Relaxed structures from a DFT study of Fe on Ga's site near the interface of amorphous Al2O3 on amorphous InGa3Zn2O8

They can include metastable forms and reference structures, such as a clean host or a free molecule. Learned potentials proposed many of the starting structures, and made any amorphous part.

A periodic cell (Al52FeGa29In10O158Zn20, charge -3), relaxed in r2SCAN:
270
Lattice="11 0 0 0 11 0 0 0 25.3497" pbc="T T T"
Ga 8.368 3.922 0.216
O 7.877 9.381 0.187
O 0.295 9.9 0.252
In 2.499 3.895 0.448
Zn 7.609 0.354 0.729
Zn 3.615 0.661 0.691
O 5.592 7.178 0.676
Ga 9.588 9.088 0.913
Ga 5.533 5.227 0.962
Ga 3.438 7.343 1
O 3.676 5.468 1.133
O 8.95 5.48 1.119
O 5.776 3.193 1.191
O 1.515 7.726 1.177
In 10.994 6.183 1.268
O 8.974 2.824 1.579
O 2.993 2.271 1.665
Zn 10.914 2.841 1.706
O 3.294 10.06 1.693
O 0.35 0.96 1.759
Zn 1.428 9.713 1.904
O 6.264 0.35 2.148
O 8.986 10.559 2.096
O 0.822 4.431 2.282
O 9.854 7.798 2.303
Ga 6.022 2.092 2.612
O 5.991 5.508 2.79
Zn 8.288 6.391 2.752
O 3.925 7.795 2.777
O 7.235 8.002 3.028
Ga 10.265 0.36 3.188
Zn 8.735 3.632 3.297
Ga 5.617 7.282 3.36
Ga 3.833 9.827 3.433
Ga 2.813 1.997 3.454
In 7.276 10.014 3.461
O 0.37 9.811 3.594
O 0.926 6.694 3.793
O 7.276 2.45 3.91
O 4.634 2.523 3.857
Zn 4.764 4.567 3.915
Ga 10.687 8.05 3.954
O 2.837 0.311 4.088
Ga 1.26 4.785 4.06
O 9.985 1.911 4.23
O 8.713 5.239 4.276
Zn 2.758 7.124 4.323
O 5.407 9.733 4.368
O 1.743 2.937 4.563
O 3.087 5.215 4.657
O 8.71 10.693 4.864
O 2.95 8.894 5.03
Zn 1.596 10.327 5.143
Ga 8.288 1.522 5.2
O 5.178 7.205 5.177
Ga 5.455 2.432 5.578
O 5.883 4.244 5.61
O 9.992 7.961 5.618
O 0.492 4.699 5.793
Zn 10.676 2.903 5.871
Ga 4.628 8.842 5.981
O 6.624 1.097 6.056
In 7.807 4.993 6.197
Zn 4.799 5.834 6.419
O 8.718 2.866 6.486
In 2.407 3.867 6.554
Zn 10.723 6.312 6.604
O 4.008 2.421 6.733
In 9.108 9.563 6.675
O 0.518 10.264 6.688
O 4.529 10.446 6.981
O 7.055 9.137 7.16
O 0.919 2.451 7.426
Ga 6.317 10.805 7.398
O 9.181 5.708 7.513
O 1.328 7.039 7.451
Zn 1.471 0.579 7.748
O 6.311 5.989 7.658
O 3.633 5.092 7.758
O 4.204 8.04 7.779
Ga 0.824 8.721 7.791
O 8.781 0.237 8.064
Ga 4.411 1.917 8.452
In 8.014 2.238 8.486
O 10.078 8.833 8.489
O 6.103 1.179 8.685
Zn 2.879 6.708 8.703
Ga 3.841 9.787 8.659
In 6.176 7.816 8.771
O 3.119 0.725 8.894
O 2.01 9.515 8.9
Ga 5.435 4.83 8.969
Ga 0.347 2.732 9.206
O 7.102 3.999 9.173
Zn 8.726 5.145 9.292
O 9.63 3.221 9.536
O 5.479 9.708 9.604
O 0.218 0.86 9.69
O 4.481 3.289 9.668
O 1.618 3.948 9.792
Ga 9.557 10.902 9.762
O 4.839 6.313 9.976
O 7.744 7.291 10.018
Ga 9.466 7.898 9.956
Zn 1.865 0.034 10.357
O 10.035 6.221 10.402
Zn 6.278 0.237 10.562
O 8.188 0.976 10.572
O 2.055 6.956 10.576
Ga 3.069 3.344 10.83
O 9.799 9.468 11.003
In 0.752 5.405 11.132
O 2.97 9.821 11.32
O 2.436 1.751 11.526
In 9.135 2.555 11.651
Ga 4.511 6.32 11.8
Zn 7.83 6.292 11.834
Ga 2.195 8.287 11.862
O 5.29 1.062 12.029
O 0.013 3.5 11.966
O 3.511 4.665 12.059
O 8.263 4.41 12.196
Zn 3.67 0.182 12.495
O 6.094 6.612 12.616
O 10.313 1.085 12.847
Ga 1.083 1.569 12.812
O 3.52 7.49 12.932
Ga 9.812 9.082 12.85
O 8.434 7.864 12.96
O 0.642 8.334 12.994
O 0.628 5.635 13.272
Fe 6.629 8.379 13.43
O 1.987 0.091 13.526
Ga 6.249 1.649 13.46
O 8.076 2.063 13.698
O 6.026 3.522 13.702
Al 0.061 4.044 13.664
Zn 4.211 4.103 13.739
O 6.631 10.304 13.812
Al 7.821 4.014 13.857
O 1.294 2.86 14.091
Al 0.74 7.055 14.248
O 9.745 10.028 14.436
Ga 9.471 0.938 14.605
O 9.585 4.009 14.617
Al 3.799 7.51 14.749
O 7.544 5.537 14.835
O 4.242 5.707 14.985
O 5.783 7.666 15.072
O 3.395 9.299 15.092
Al 2.042 10.485 15.147
O 5.563 1.377 15.237
O 2.14 6.802 15.239
O 10.376 7.286 15.307
Al 6.551 10.892 15.423
O 3.327 3.438 15.51
Al 5.917 5.839 15.564
Al 8.809 6.506 15.704
O 10.596 1.904 15.945
Al 1.508 2.528 15.852
Al 2.619 5.145 15.866
Al 9.993 9.002 15.914
O 8.167 0.349 16.013
O 2.341 0.965 16.056
O 8.35 8.217 16.14
O 0.717 9.671 16.058
Al 4.842 2.736 16.183
O 0.913 4.297 16.158
Al 9.907 3.588 16.398
O 5.85 4.173 16.49
O 5.784 9.82 16.553
Al 6.647 8.231 16.698
Al 4.12 9.358 16.722
O 9.086 5.214 16.939
O 8.173 2.906 16.953
O 4.15 7.663 17.051
O 6.766 6.4 17.155
Al 7.393 4.472 17.322
Al 8.09 1.258 17.52
O 2.742 5.333 17.619
O 4.396 1.991 17.69
O 2.98 10.208 17.652
O 1.655 2.544 17.823
Al 1.221 9.635 17.787
Al 2.788 1.039 17.922
O 10.408 3.481 18.226
Al 1.272 4.372 18.199
Al 2.981 6.998 18.161
O 1.513 7.969 18.237
O 10.309 9.135 18.161
O 6.641 0.65 18.337
O 6.949 8.563 18.448
O 9.468 0.854 18.549
O 0.999 0.217 18.607
Al 0.041 1.826 18.553
O 0.222 5.763 18.575
Al 9.57 5.08 18.941
Al 7.351 6.864 18.907
Al 10.854 7.459 18.958
O 7.606 4.803 19.062
O 9.094 6.887 19.106
Al 5.237 1.578 19.217
Al 6.485 10.082 19.361
Al 9.565 10.266 19.367
O 3.506 0.94 19.681
O 4.842 9.368 19.673
O 3.559 6.834 19.803
O 1.958 4.277 20.03
O 6.074 2.931 20.125
O 6.063 6.463 20.072
O 8.058 10.082 20.231
O 0.569 1.902 20.277
Al 1.087 0.161 20.493
Al 6.254 4.721 20.496
O 5.826 0.484 20.626
O 2.203 9.748 20.59
O 9.883 4.713 20.669
O 0.295 7.507 20.679
Al 5.014 7.841 20.653
Al 3.88 10.476 20.685
Al 3.027 5.497 20.792
O 10.538 10.341 20.801
Al 1.408 3.07 21.218
O 4.459 4.605 21.356
Al 6.666 1.841 21.48
Al 0.147 5.835 21.529
Al 1.836 8.156 21.535
O 6.359 8.57 21.64
O 1.909 6.254 21.927
O 3.694 8.236 21.895
Al 7.707 9.575 21.896
O 8.346 2.352 21.966
O 7.281 4.894 22.015
Al 8.968 4.231 22.137
O 2.779 2.468 22.236
O 1.123 0.396 22.29
O 0.514 3.998 22.392
O 4.018 10.95 22.483
Al 10.729 10.182 22.61
Al 4.216 3.421 22.655
O 9.196 9.059 22.721
O 5.711 2.487 22.834
O 9.867 6.047 22.752
O 7.2 0.103 22.853
O 0.917 8.826 23.034
Al 2.588 0.85 23.052
Al 6.654 5.772 23.434
O 5.079 6.384 23.373
Al 8.532 1.365 23.459
Al 4.301 7.909 23.489
Al 5.473 10.809 23.531
Al 9.328 7.476 23.553
O 10.034 0.484 23.868
O 9.328 3.777 23.924
O 7.655 7.112 24.039
Al 0.095 3.973 24.07
O 5.461 9.149 24.15
O 4.093 3.504 24.414
O 2.964 8.008 24.626
O 2.17 0.576 24.703
Al 5.756 2.614 24.762
O 6.69 4.58 24.808
Al 1.137 8.384 24.781
O 5.16 0.887 24.881
O 7.58 1.925 24.85
O 0.968 5.179 24.987
O 10.351 7.704 24.979
O 0.552 2.596 25.078
Al 6.661 8.204 25.073
Al 0.459 0.755 25.241

A periodic cell (Al52FeGa29In10O158Zn20, charge -3), relaxed in r2SCAN:
270
Lattice="11 0 0 0 11 0 0 0 25.3497" pbc="T T T"
Ga 8.364 3.917 0.219
O 7.878 9.386 0.185
O 0.291 9.899 0.246
In 2.495 3.899 0.452
Zn 7.613 0.358 0.736
Zn 3.607 0.66 0.692
O 5.586 7.178 0.673
Ga 9.586 9.089 0.912
Ga 5.529 5.229 0.969
Ga 3.431 7.347 1.007
O 3.672 5.471 1.136
O 8.948 5.476 1.116
O 5.776 3.193 1.196
O 1.508 7.726 1.178
In 10.99 6.182 1.27
O 8.974 2.817 1.576
O 2.993 2.272 1.662
Zn 10.916 2.835 1.707
O 3.299 10.049 1.681
O 0.35 0.955 1.756
Zn 1.429 9.724 1.896
O 8.987 10.559 2.097
O 6.268 0.351 2.154
O 0.823 4.428 2.28
O 9.85 7.798 2.299
Ga 6.026 2.093 2.617
Zn 8.283 6.391 2.746
O 5.989 5.513 2.795
O 3.922 7.793 2.784
O 7.232 8.004 3.021
Ga 10.264 0.362 3.19
Zn 8.746 3.626 3.296
Ga 5.615 7.286 3.369
Ga 3.838 9.82 3.423
Ga 2.82 2.003 3.452
In 7.281 10.014 3.467
O 0.376 9.815 3.585
O 0.926 6.694 3.791
O 4.638 2.527 3.859
O 7.279 2.456 3.914
Zn 4.765 4.569 3.922
Ga 10.693 8.058 3.942
O 2.851 0.312 4.068
Ga 1.262 4.783 4.057
O 9.988 1.92 4.226
O 8.716 5.239 4.265
Zn 2.753 7.128 4.342
O 5.41 9.728 4.363
O 1.746 2.935 4.562
O 3.086 5.216 4.659
O 8.721 10.701 4.861
O 2.954 8.901 5.032
Zn 1.607 10.344 5.126
Ga 8.289 1.526 5.202
O 5.177 7.208 5.184
Ga 5.457 2.43 5.582
O 5.881 4.245 5.615
O 9.995 7.98 5.602
O 0.495 4.701 5.788
Zn 10.684 2.903 5.874
Ga 4.633 8.851 5.984
O 6.627 1.094 6.059
In 7.806 4.992 6.18
Zn 4.803 5.84 6.429
O 8.727 2.863 6.489
In 2.414 3.884 6.553
Zn 10.739 6.335 6.57
O 4.005 2.429 6.73
In 9.105 9.569 6.675
O 0.54 10.299 6.672
O 4.521 10.457 6.979
O 7.047 9.145 7.133
O 0.934 2.466 7.434
O 1.359 7.064 7.387
Ga 6.309 10.807 7.415
O 9.193 5.725 7.466
Zn 1.498 0.595 7.744
O 6.321 5.998 7.656
Ga 0.857 8.744 7.746
O 3.631 5.112 7.767
O 4.212 8.049 7.792
O 8.784 0.223 8.09
O 10.119 8.825 8.44
Ga 4.415 1.934 8.451
In 8.023 2.227 8.486
O 6.107 1.201 8.679
Zn 2.869 6.725 8.687
Ga 3.848 9.803 8.666
In 6.187 7.833 8.761
O 3.127 0.744 8.908
O 2.018 9.529 8.892
Ga 5.468 4.843 8.978
Ga 0.372 2.732 9.216
O 7.135 4.006 9.152
Zn 8.796 5.098 9.219
O 9.65 3.211 9.534
O 5.506 9.744 9.571
O 0.224 0.867 9.7
O 4.492 3.314 9.654
O 1.621 3.958 9.826
Ga 9.559 10.927 9.795
Ga 9.53 7.907 9.907
O 4.914 6.316 10.013
O 7.791 7.387 9.969
O 10.059 6.206 10.325
Zn 1.862 0.032 10.363
O 2.044 6.985 10.539
Zn 6.25 0.271 10.584
O 8.182 0.997 10.584
Ga 3.099 3.358 10.837
O 9.846 9.464 10.984
In 0.766 5.429 11.138
O 3.012 9.844 11.311
O 2.388 1.79 11.523
Zn 7.948 6.282 11.632
In 9.122 2.575 11.664
Ga 4.639 6.289 11.841
Ga 2.285 8.282 11.839
O 5.237 1.178 11.969
O 10.944 3.575 12.02
O 8.207 4.42 12.145
O 3.566 4.668 12.063
Zn 3.658 0.263 12.466
O 6.264 6.637 12.544
O 10.297 1.069 12.826
Ga 1.054 1.604 12.828
Ga 9.922 9.036 12.815
O 3.593 7.455 12.905
O 8.874 7.534 12.923
O 0.771 8.391 13.017
O 0.734 5.683 13.274
O 1.995 0.14 13.523
Ga 6.293 1.577 13.459
O 5.969 3.471 13.681
Al 0.053 4.145 13.7
O 6.825 10.774 13.725
O 8.154 2.243 13.764
Zn 4.148 4.022 13.761
Al 7.678 4.065 13.774
Fe 7.242 7.463 14
O 1.256 2.913 14.095
Al 0.805 7.105 14.255
O 9.715 9.977 14.399
Ga 9.406 0.916 14.563
O 9.577 4.422 14.69
Al 3.822 7.492 14.709
O 7.38 5.613 14.788
O 4.197 5.639 14.985
O 3.394 9.286 15.073
Al 2.035 10.479 15.125
O 5.685 7.545 15.167
O 5.542 1.406 15.321
O 2.179 6.833 15.268
O 10.466 7.256 15.371
Al 6.568 10.949 15.414
Al 8.994 6.234 15.5
O 3.281 3.412 15.552
Al 5.787 5.782 15.751
O 10.525 1.992 15.851
Al 1.471 2.541 15.853
Al 2.595 5.151 15.883
O 8.252 8.051 15.852
Al 9.96 8.947 15.88
O 8.2 0.314 16.049
O 0.697 9.661 16.022
O 2.271 0.961 16.063
Al 4.791 2.71 16.233
O 0.9 4.318 16.185
Al 9.855 3.602 16.433
O 5.81 9.775 16.449
O 5.814 4.137 16.566
Al 6.633 8.168 16.686
Al 4.131 9.354 16.698
O 8.14 2.901 16.974
O 9.013 5.207 16.982
O 4.162 7.686 17.135
O 6.688 6.352 17.26
Al 7.356 4.452 17.41
Al 8.072 1.249 17.532
O 2.732 5.346 17.638
O 2.975 10.205 17.622
O 4.333 1.992 17.743
Al 1.208 9.629 17.741
O 1.61 2.536 17.834
Al 2.745 1.023 17.929
O 10.243 9.111 18.096
O 10.373 3.474 18.243
Al 1.258 4.375 18.205
Al 2.962 7.014 18.19
O 1.481 7.976 18.243
O 6.607 0.637 18.325
O 7.001 8.579 18.4
O 0.976 0.195 18.597
O 9.456 0.856 18.559
Al 0.02 1.829 18.59
O 0.191 5.756 18.568
Al 7.338 6.875 18.933
Al 9.549 5.074 18.978
Al 10.832 7.449 18.956
O 7.606 4.768 19.134
O 9.075 6.88 19.147
Al 5.197 1.56 19.243
Al 9.556 10.25 19.347
Al 6.484 10.076 19.352
O 3.464 0.899 19.707
O 4.854 9.346 19.67
O 3.534 6.836 19.833
O 1.94 4.274 20.039
O 6.044 2.916 20.139
O 6.051 6.459 20.09
O 8.054 10.08 20.226
O 0.567 1.882 20.294
Al 1.099 0.134 20.483
Al 6.239 4.711 20.521
O 5.816 0.469 20.627
O 2.198 9.712 20.584
O 9.889 4.697 20.692
O 0.294 7.482 20.677
Al 5.006 7.83 20.673
Al 3.873 10.435 20.698
Al 3.013 5.487 20.808
O 10.542 10.311 20.777
Al 1.404 3.059 21.227
O 4.447 4.597 21.367
Al 6.655 1.824 21.487
Al 0.146 5.822 21.55
Al 1.832 8.138 21.537
O 6.362 8.564 21.641
O 3.695 8.25 21.907
Al 7.703 9.575 21.895
O 8.335 2.35 21.963
O 7.269 4.889 22.032
O 1.906 6.25 21.95
Al 8.951 4.223 22.147
O 2.775 2.454 22.238
O 1.126 0.369 22.28
O 0.528 3.995 22.404
O 4.016 10.938 22.488
Al 10.726 10.169 22.597
Al 4.209 3.409 22.664
O 9.192 9.055 22.716
O 7.194 0.107 22.846
O 5.704 2.478 22.84
O 9.861 6.039 22.765
Al 2.583 0.835 23.049
O 0.908 8.811 23.031
Al 6.646 5.775 23.446
O 5.072 6.387 23.366
Al 8.532 1.37 23.459
Al 4.298 7.912 23.501
Al 5.47 10.81 23.538
Al 9.322 7.474 23.556
O 10.033 0.482 23.855
O 9.324 3.761 23.924
O 7.65 7.115 24.045
Al 0.09 3.969 24.076
O 5.462 9.15 24.155
O 4.09 3.503 24.419
O 2.959 8.009 24.631
O 2.165 0.572 24.7
Al 5.751 2.612 24.769
O 6.685 4.581 24.814
Al 1.131 8.38 24.781
O 5.157 0.885 24.887
O 7.576 1.923 24.85
O 0.961 5.178 24.99
O 10.345 7.703 24.98
O 0.548 2.592 25.079
Al 6.66 8.208 25.081
Al 0.454 0.752 25.237

A periodic cell (Al52FeGa29In10O158Zn20, charge -3), relaxed in r2SCAN:
270
Lattice="11 0 0 0 11 0 0 0 25.3497" pbc="T T T"
Ga 8.362 3.915 0.22
O 7.877 9.379 0.193
O 0.29 9.899 0.255
In 2.495 3.894 0.45
Zn 7.615 0.35 0.729
Zn 3.611 0.659 0.689
O 5.59 7.179 0.686
Ga 9.588 9.083 0.917
Ga 5.529 5.223 0.956
Ga 3.434 7.343 0.997
O 3.674 5.467 1.132
O 8.957 5.469 1.122
O 5.781 3.185 1.194
O 1.512 7.726 1.179
In 10.998 6.178 1.273
O 8.972 2.811 1.578
O 2.999 2.27 1.662
Zn 10.912 2.835 1.71
O 3.299 10.052 1.681
O 0.355 0.956 1.765
Zn 1.432 9.722 1.9
O 6.271 0.339 2.147
O 8.993 10.556 2.101
O 0.83 4.42 2.282
O 9.859 7.793 2.305
Ga 6.033 2.08 2.612
O 6.002 5.498 2.78
Zn 8.295 6.383 2.752
O 3.93 7.793 2.771
O 7.245 7.997 3.017
Ga 10.271 0.357 3.196
Zn 8.741 3.618 3.297
Ga 5.625 7.274 3.332
Ga 2.829 1.992 3.449
Ga 3.847 9.818 3.417
In 7.29 10.007 3.462
O 0.382 9.811 3.594
O 0.94 6.684 3.78
O 7.287 2.43 3.911
O 4.648 2.51 3.86
Zn 4.785 4.553 3.912
Ga 10.707 8.047 3.945
O 2.857 0.304 4.074
Ga 1.277 4.775 4.056
O 9.997 1.912 4.237
O 8.721 5.227 4.27
Zn 2.769 7.115 4.317
O 5.418 9.733 4.36
O 1.767 2.928 4.566
O 3.106 5.207 4.649
O 8.73 10.688 4.865
O 2.962 8.886 5.016
Zn 1.619 10.328 5.132
Ga 8.301 1.514 5.207
O 5.197 7.198 5.152
Ga 5.465 2.415 5.583
O 5.895 4.226 5.603
O 10.02 7.966 5.608
O 0.516 4.699 5.786
Zn 10.671 2.924 5.885
Ga 4.639 8.831 5.959
O 6.641 1.086 6.07
In 7.822 4.976 6.191
Zn 4.817 5.835 6.399
O 8.724 2.854 6.493
In 2.437 3.853 6.543
Zn 10.755 6.322 6.595
In 9.139 9.563 6.679
O 0.584 10.275 6.702
O 4.032 2.397 6.755
O 4.536 10.43 6.969
O 7.09 9.142 7.159
O 0.933 2.477 7.43
O 1.383 7.033 7.416
Ga 6.318 10.789 7.404
O 9.226 5.667 7.485
O 6.342 5.973 7.624
Zn 1.502 0.618 7.736
O 3.67 5.073 7.748
O 4.232 8.015 7.739
Ga 0.881 8.716 7.776
O 8.863 0.244 8.07
O 10.126 8.759 8.417
Ga 4.454 1.875 8.475
In 8.013 2.219 8.499
Ga 3.854 9.754 8.639
O 6.134 1.123 8.72
Zn 2.911 6.698 8.682
In 6.212 7.794 8.742
O 3.133 0.699 8.887
Ga 5.45 4.807 8.932
O 2.045 9.452 8.95
Ga 0.366 2.764 9.21
O 7.121 3.995 9.16
Zn 8.738 5.176 9.267
O 9.639 3.23 9.535
O 5.479 9.652 9.584
O 0.274 0.899 9.704
O 4.509 3.27 9.663
O 1.645 3.967 9.802
Ga 9.609 10.963 9.773
O 4.877 6.297 9.935
O 7.829 7.249 9.921
Ga 9.536 7.909 9.927
Zn 1.898 0.021 10.353
O 10.089 6.233 10.406
O 8.216 0.979 10.589
O 2.14 6.954 10.595
Zn 6.364 0.025 10.693
Ga 3.104 3.362 10.823
O 9.949 9.502 10.926
In 0.801 5.426 11.145
O 3.006 9.846 11.357
O 2.467 1.782 11.553
In 9.13 2.605 11.636
Ga 4.52 6.401 11.744
Zn 7.917 6.33 11.795
Ga 2.23 8.306 11.87
O 0.008 3.538 11.973
O 3.576 4.705 12.028
O 5.322 1.037 12.056
O 8.239 4.467 12.185
O 6.159 7.037 12.335
Zn 3.657 0.232 12.528
O 10.297 1.128 12.836
Ga 1.078 1.595 12.806
O 8.519 7.959 12.79
Fe 6.773 8.744 12.758
Ga 9.914 9.15 12.777
O 3.534 7.481 12.943
O 0.685 8.355 13.003
O 0.666 5.655 13.286
Ga 6.193 1.85 13.412
O 1.955 0.107 13.536
O 8.035 2.126 13.668
O 5.99 3.668 13.67
Al 0.066 4.074 13.674
Zn 4.106 4.124 13.755
O 6.644 10.166 13.794
Al 7.825 4.083 13.856
O 1.294 2.882 14.088
Al 0.749 7.075 14.267
O 9.732 10.062 14.376
Ga 9.459 0.978 14.583
O 9.573 4.045 14.604
O 7.502 5.59 14.813
Al 3.836 7.519 14.75
O 4.198 5.677 14.986
O 3.362 9.295 15.112
O 5.55 1.399 15.157
O 5.661 7.598 15.205
Al 2.012 10.482 15.159
O 2.139 6.835 15.272
O 10.33 7.298 15.262
Al 6.52 10.893 15.364
O 3.302 3.431 15.53
Al 5.872 5.842 15.612
Al 8.759 6.529 15.722
Al 9.945 9.015 15.832
O 10.572 1.927 15.918
Al 1.495 2.54 15.854
Al 2.594 5.168 15.89
O 8.13 0.377 15.953
O 2.307 0.97 16.057
O 8.307 8.251 16.11
O 0.659 9.677 16.058
Al 4.823 2.73 16.183
O 0.891 4.31 16.153
Al 9.895 3.61 16.395
O 5.837 4.164 16.501
O 5.747 9.855 16.516
Al 6.583 8.232 16.667
Al 4.09 9.355 16.745
O 8.161 2.912 16.938
O 9.075 5.22 16.929
O 6.8 6.377 17.177
O 4.139 7.7 17.193
Al 7.384 4.474 17.34
Al 8.072 1.258 17.49
O 2.716 5.34 17.643
O 2.931 10.213 17.649
O 4.383 1.962 17.674
O 1.634 2.551 17.827
Al 1.167 9.633 17.796
Al 2.757 1.033 17.925
O 10.389 3.486 18.228
Al 1.251 4.377 18.224
Al 2.942 7.005 18.212
O 10.294 9.139 18.216
O 6.632 0.654 18.325
O 1.475 7.971 18.256
O 6.918 8.577 18.419
O 9.444 0.855 18.531
O 0.971 0.226 18.615
Al 0.018 1.833 18.565
O 0.196 5.766 18.592
Al 7.332 6.891 18.901
Al 9.547 5.08 18.963
Al 10.826 7.466 18.982
O 7.608 4.776 19.081
O 9.068 6.888 19.124
Al 5.221 1.575 19.214
Al 6.468 10.087 19.349
Al 9.541 10.278 19.381
O 3.49 0.94 19.681
O 4.832 9.373 19.689
O 3.522 6.837 19.851
O 6.046 2.935 20.122
O 1.94 4.281 20.05
O 6.042 6.461 20.055
O 8.033 10.069 20.231
O 0.548 1.909 20.286
Al 1.065 0.165 20.501
Al 6.246 4.724 20.493
O 5.821 0.49 20.618
O 2.179 9.75 20.596
O 9.876 4.709 20.685
O 0.281 7.499 20.702
Al 4.995 7.84 20.659
Al 3.857 10.474 20.689
Al 3.009 5.492 20.829
O 10.507 10.365 20.82
Al 1.395 3.067 21.231
O 4.449 4.606 21.372
Al 6.652 1.846 21.472
Al 1.825 8.154 21.547
Al 0.137 5.83 21.55
O 6.35 8.545 21.653
O 3.682 8.252 21.908
Al 7.691 9.562 21.899
O 8.331 2.351 21.965
O 7.267 4.896 22.017
O 1.894 6.254 21.963
Al 8.952 4.23 22.146
O 2.771 2.466 22.242
O 1.112 0.401 22.297
O 0.509 3.997 22.406
O 4.011 10.953 22.483
Al 10.715 10.184 22.62
Al 4.211 3.415 22.662
O 9.184 9.053 22.726
O 5.705 2.482 22.836
O 9.852 6.038 22.768
O 7.191 0.094 22.853
O 0.907 8.833 23.041
Al 2.58 0.848 23.056
Al 6.643 5.775 23.437
O 5.066 6.385 23.387
Al 8.52 1.36 23.455
Al 4.296 7.914 23.494
Al 5.467 10.809 23.531
Al 9.318 7.473 23.561
O 10.021 0.482 23.875
O 9.318 3.766 23.927
O 7.646 7.111 24.048
Al 0.084 3.97 24.08
O 5.456 9.152 24.158
O 4.091 3.5 24.42
O 2.958 8.011 24.629
O 2.163 0.574 24.707
Al 5.752 2.608 24.765
O 6.686 4.579 24.809
Al 1.131 8.384 24.784
O 5.154 0.884 24.882
O 7.573 1.919 24.85
O 0.962 5.176 24.992
O 10.346 7.702 24.983
O 0.545 2.593 25.084
Al 6.656 8.206 25.08
Al 0.452 0.753 25.244
